Calculated properties

Formula, Symmetry, Case, Functional, Remark, Result
ordered Mg0.5Cd0.5S, P-4m2, using the MgCdSe2 cell parameters, DFT (PBEsol), -, C33 46.98 GPa; C44 26.36 GPa; polycrystalline Poisson's ratio ν (Hill average) 0.236; vL (polycrystal) 4.325 km/s; vt (polycrystal) 2.543 km/s; elastic Debye temperature θD 279.6 K
LaCu, P63/mmc, -, DFT (r2SCAN), -, C33 11.13 GPa; C44 7.54 GPa; polycrystalline Poisson's ratio ν (Hill average) 0.331; vL (polycrystal) 2.218 km/s; vt (polycrystal) 1.114 km/s; elastic Debye temperature θD 125.3 K
MgZrSe2, P63/mmc, -, DFT (PBEsol), -, C33 167.1 GPa; C44 65.27 GPa; polycrystalline Poisson's ratio ν (Hill average) 0.254; vL (polycrystal) 5.296 km/s; vt (polycrystal) 3.043 km/s; elastic Debye temperature θD 372.0 K
Hf2Zr2C3O, R-3m, at 15 GPa, DFT (PBEsol), -, C33 476.0 GPa; C44 211.5 GPa; polycrystalline Poisson's ratio ν (Hill average) 0.237; vL (polycrystal) 7.169 km/s; vt (polycrystal) 4.207 km/s; elastic Debye temperature θD 613.0 K
ordered In0.75Ga0.25P, I-42m, using the In3GaAs4 cell parameters, DFT (r2SCAN), -, C33 76.90 GPa; C44 44.29 GPa; polycrystalline Poisson's ratio ν (Hill average) 0.174; vL (polycrystal) 4.674 km/s; vt (polycrystal) 2.936 km/s; elastic Debye temperature θD 321.0 K
LaAu2Li2, I4/mmm, -, DFT (PBEsol), -, C33 76.18 GPa; C44 21.15 GPa; polycrystalline Poisson's ratio ν (Hill average) 0.337; vL (polycrystal) 3.019 km/s; vt (polycrystal) 1.498 km/s; elastic Debye temperature θD 182.8 K
Ti2FeRuCo2Al2, P-4m2, -, DFT (r2SCAN), -, C33 406.1 GPa; C44 140.7 GPa; polycrystalline Poisson's ratio ν (Hill average) 0.226; vL (polycrystal) 7.529 km/s; vt (polycrystal) 4.482 km/s; elastic Debye temperature θD 637.1 K
PdPbF6, R-3m, -, DFT (PBEsol), -, C33 148.0 GPa; C44 25.26 GPa; polycrystalline Poisson's ratio ν (Hill average) 0.372; vL (polycrystal) 3.647 km/s; vt (polycrystal) 1.645 km/s; elastic Debye temperature θD 233.4 K
NaScPb2O6, R3, -, DFT (PBEsol), -, C33 154.5 GPa; C44 50.71 GPa; polycrystalline Poisson's ratio ν (Hill average) 0.304; vL (polycrystal) 4.961 km/s; vt (polycrystal) 2.630 km/s; elastic Debye temperature θD 369.0 K
Y4AlS3, I4/mmm, -, DFT (r2SCAN), -, C33 190.8 GPa; C44 36.41 GPa; polycrystalline Poisson's ratio ν (Hill average) 0.233; vL (polycrystal) 5.814 km/s; vt (polycrystal) 3.429 km/s; elastic Debye temperature θD 399.3 K
NaZnCoH6, P312, -, DFT (PBEsol), -, C33 41.01 GPa; C44 9.64 GPa; polycrystalline Poisson's ratio ν (Hill average) 0.306; vL (polycrystal) 4.651 km/s; vt (polycrystal) 2.457 km/s; elastic Debye temperature θD 393.0 K
NaNbS2, P-6m2, -, DFT (r2SCAN), -, C33 158.0 GPa; C44 32.24 GPa; polycrystalline Poisson's ratio ν (Hill average) 0.257; vL (polycrystal) 5.944 km/s; vt (polycrystal) 3.400 km/s; elastic Debye temperature θD 429.1 K
Sc3Ru2Ga, P4/mmm, -, DFT (PBEsol), -, C33 168.3 GPa; C44 60.75 GPa; polycrystalline Poisson's ratio ν (Hill average) 0.290; vL (polycrystal) 5.525 km/s; vt (polycrystal) 3.005 km/s; elastic Debye temperature θD 390.4 K
LaIrSiP, P4/nmm, -, DFT (r2SCAN), -, C33 181.3 GPa; C44 47.76 GPa; polycrystalline Poisson's ratio ν (Hill average) 0.251; vL (polycrystal) 5.052 km/s; vt (polycrystal) 2.912 km/s; elastic Debye temperature θD 354.5 K
W3Ir2Ni, P4/mmm, -, DFT (r2SCAN), -, C33 492.6 GPa; C44 209.3 GPa; polycrystalline Poisson's ratio ν (Hill average) 0.285; vL (polycrystal) 5.342 km/s; vt (polycrystal) 2.928 km/s; elastic Debye temperature θD 400.2 K
Ti2SiAsTe2, P-4m2, -, rVV10, -, C33 48.24 GPa; C44 16.07 GPa; polycrystalline Poisson's ratio ν (Hill average) 0.244
Sc5Ag4Al, P4/mmm, -, DFT-LDA, -, C33 123.4 GPa; C44 57.75 GPa; polycrystalline Poisson's ratio ν (Hill average) 0.331; vL (polycrystal) 4.928 km/s; vt (polycrystal) 2.478 km/s; elastic Debye temperature θD 312.4 K
ZnBr2, P-3m1, -, rev-vdW-DF2, -, C33 25.71 GPa; C44 5.61 GPa; polycrystalline Poisson's ratio ν (Hill average) 0.295
Sc5RuAg4, P4/mmm, -, DFT (r2SCAN), -, C33 128.6 GPa; C44 44.64 GPa; polycrystalline Poisson's ratio ν (Hill average) 0.324; vL (polycrystal) 4.793 km/s; vt (polycrystal) 2.444 km/s; elastic Debye temperature θD 304.9 K
NiIr7, I4/mmm, -, DFT (r2SCAN), -, C33 561.7 GPa; C44 227.4 GPa; polycrystalline Poisson's ratio ν (Hill average) 0.264; vL (polycrystal) 5.422 km/s; vt (polycrystal) 3.070 km/s; elastic Debye temperature θD 423.4 K
Ba2HfTaO6, P4/mmm, -, DFT (PBEsol), -, C33 372.5 GPa; C44 78.35 GPa; polycrystalline Poisson's ratio ν (Hill average) 0.275; vL (polycrystal) 6.003 km/s; vt (polycrystal) 3.347 km/s; elastic Debye temperature θD 461.7 K
V4AlSn, I422, on the lattice of Ta4AlSn, hybrid DFT (HSE06), -, C33 186.2 GPa; C44 63.27 GPa; polycrystalline Poisson's ratio ν (Hill average) 0.176; vL (polycrystal) 4.786 km/s; vt (polycrystal) 3.001 km/s; elastic Debye temperature θD 374.3 K
Cr4Cd2CAs, P-3m1, -, DFT (r2SCAN), not the ground state; doubtful, C33 284.6 GPa; C44 77.09 GPa; polycrystalline Poisson's ratio ν (Hill average) 0.268; vL (polycrystal) 5.826 km/s; vt (polycrystal) 3.278 km/s; elastic Debye temperature θD 456.3 K
Sn2BO3Br, P321, using the Pb2BO3Br cell parameters, hybrid DFT (HSE06), -, C33 30.93 GPa; C44 8.32 GPa; polycrystalline Poisson's ratio ν (Hill average) 0.292; vL (polycrystal) 3.147 km/s; vt (polycrystal) 1.705 km/s; elastic Debye temperature θD 204.7 K
ordered Ba0.5Sr0.5Cl2, P4/mmm, -, hybrid DFT (HSE06), -, C33 61.84 GPa; C44 8.91 GPa; polycrystalline Poisson's ratio ν (Hill average) 0.326; vL (polycrystal) 3.901 km/s; vt (polycrystal) 1.982 km/s; elastic Debye temperature θD 210.9 K
Ti2CoNi2Si4, P-3m1, -, DFT (PBEsol), -, C33 226.9 GPa; C44 38.51 GPa; polycrystalline Poisson's ratio ν (Hill average) 0.362; vL (polycrystal) 6.747 km/s; vt (polycrystal) 3.141 km/s; elastic Debye temperature θD 440.7 K
LaRhGa4Si2, P4/mmm, -, DFT (r2SCAN), -, C33 150.1 GPa; C44 52.64 GPa; polycrystalline Poisson's ratio ν (Hill average) 0.335; vL (polycrystal) 4.781 km/s; vt (polycrystal) 2.380 km/s; elastic Debye temperature θD 301.7 K
CsLuTe2, P63/mmc, -, hybrid DFT (HSE06), -, C33 55.80 GPa; C44 17.81 GPa; polycrystalline Poisson's ratio ν (Hill average) 0.249; vL (polycrystal) 2.922 km/s; vt (polycrystal) 1.688 km/s; elastic Debye temperature θD 165.4 K
Ta2W4C3N3, P3m1, -, DFT (r2SCAN), -, C33 861.2 GPa; C44 220.8 GPa; polycrystalline Poisson's ratio ν (Hill average) 0.233; vL (polycrystal) 6.756 km/s; vt (polycrystal) 3.984 km/s; elastic Debye temperature θD 598.9 K
HfWS2Se2, P-3m1, -, rVV10, -, C33 51.74 GPa; C44 15.47 GPa; polycrystalline Poisson's ratio ν (Hill average) 0.217
ScB6As7, R3, using the AlB6As7 cell parameters, DFT (r2SCAN), -, C33 265.0 GPa; C44 44.97 GPa; polycrystalline Poisson's ratio ν (Hill average) 0.330; vL (polycrystal) 6.269 km/s; vt (polycrystal) 3.157 km/s; elastic Debye temperature θD 428.3 K
CaSnS2, P4/nmm, initialized as orthorhombic Pmn2_1, vdW-DF-cx, -, C33 135.1 GPa; C44 18.15 GPa; energy difference ΔE with respect to the P21/m phase 0.00 meV/atom; polycrystalline Poisson's ratio ν (Hill average) 0.261; vL (polycrystal) 5.125 km/s; vt (polycrystal) 2.914 km/s